First-principles data

Task: estimate the r²SCAN-D4//ωB97X-D3(BJ) result for the gas-phase dissociation SnCl2I2 → SnClI2 + Cl (remark: not checked against measurements).
Answer: D_0 3.34 eV